At the rev-vdW-DF2//r²SCAN+rVV10 level, the reaction C2H5* → C2H5(g) (desorption of a radical) at a surface In atom on InP (110) surface, otherwise clean (an adjacent P free of adsorbates, cell area 1.47 nm²) (remark: not checked against measurements) shows an energy of desorption of 0.90 eV.
According to transition-state theory on r²SCAN+rVV10, a single Zn adatom on α-quartz SiO2(0001) with 9.7 geminal silanols per nm² (remark: this method missed its lab check on barriers; the adatom is only metastable, as it can react with the surface; the prefactor is assumed, and may be tenfold off; only a scale, as the barrier is under 3 kT) has a Γ_hop per path in the easiest direction at 25 °C of 5.1e+11 s⁻¹, a Γ_hop per path in the easiest direction at 100 °C of 1.1e+12 s⁻¹, a Γ_hop per path in the easiest direction at 250 °C of 2.6e+12 s⁻¹ and a Γ_hop per path in the easiest direction at 400 °C of 4.7e+12 s⁻¹.